{"compound": "Pb3Zn2Te5", "space_group": "R-3m", "method": "PBEsol", "E_f [eV/atom]": -0.3}
{"compound": "TaBi₂PO₈", "space_group": "No. 13", "method": "HSE06", "theoretical lowest direct bandgap [eV]": 5.287}
{"compound": "AlAgSeSO₈", "space_group": "No. 12", "system": "ordering with C2/m symmetry, 0% of pairs unlike", "method": "BEEF-vdW", "remark": "doubtful: it includes the strain energy of another functional's geometry", "energy per atom referenced to the Cm atomic arrangement [meV atom⁻¹]": 2.195}
{"compound": "HfGe₂Si₃N₈", "space_group": "No. 6", "method": "MACE-MPA-0 (machine-learned potential)", "volume per atom [Å3/atom]": 12}
{"compound": "WYbMg₂O₆", "space_group": "No. 146", "system": "using the Mg₂ScWO₆ cell parameters", "method": "r2SCAN", "remark": "4f levels left out", "theoretical lowest direct bandgap [eV]": 3.982}
{"compound": "YCd₂SrTe₄", "space_group": "No. 74", "system": "ordering with Imma symmetry, 62% of pairs unlike", "method": "PBEsol", "theoretical band gap [eV]": 0.0}
{"compound": "AlPtLaO₆", "space_group": "No. 149", "system": "under biaxial strain of -1% in the (10-10) plane", "method": "BLYP", "volume per atom [Å3/atom]": 14}
{"compound": "Y₆N₅F", "space_group": "No. 12", "system": "under biaxial strain of -2% in the (001) plane", "method": "r2SCAN", "mean density of states in a window of roughly ±0.4 eV centred on EF [states/eV per atom]": 0.196, "E(ε) − E(0) [meV atom⁻¹]": 12.68, "⟨σ∥⟩ (tension positive) [GPa]": -6.896}
{"compound": "PbSrO₂", "space_group": "No. 164", "method": "PBEsol", "Debye temperature (elastic) [K]": 240.8}
{"compound": "WTiS₂Se₂", "space_group": "No. 164", "system": "using the NbWS₂Se₂ cell parameters", "method": "rVV10", "second-order elastic constant C33 [GPa]": 51.37, "second-order elastic constant C44 [GPa]": 7.79, "ν_VRH": 0.280}
{"compound": "VSn2Se6", "space_group": "C2/m", "method": "r²SCAN+D3(BJ)", "mean density of states in a window of roughly ±0.2 eV centred on EF [states/eV per atom]": 0.326, "spin polarisation near the Fermi level [%]": 72.51, "maximum site-projected spin moment [Bohr magnetons]": 1.448}
{"compound": "Al₅GaSbAs₅", "space_group": "No. 25", "system": "[100]–[010] shear strain: +4.5%", "method": "B1WC", "theoretical lowest direct bandgap [eV]": 1.663}
{"compound": "NiPt₄Fe₅", "space_group": "No. 123", "method": "WC", "theoretical band gap [eV]": 0.0}
{"compound": "In₃Co", "space_group": "No. 136", "system": "+2.25% strain along [110], no Poisson relaxation", "method": "optPBE-vdW", "remark": "doubtful: the average over energy may be far from the value at the Fermi level itself, and can even change the other way", "mean density of states in a window of roughly ±0.4 eV centred on EF [states/eV per atom]": 0.483}
{"compound": "Pb₃MgSe₂Te₂", "space_group": "No. 160", "method": "GFN1-xTB (tight binding)", "volume per atom [Å3/atom]": 26}
{"compound": "Mn₃LiC", "space_group": "No. 221", "method": "MS-PBEl", "mean density of states in a window of roughly ±0.2 eV centred on EF [states/eV per atom]": 0.397, "spin polarisation near the Fermi level [%]": -34.10, "maximum site-projected spin moment [Bohr magnetons]": 2.862}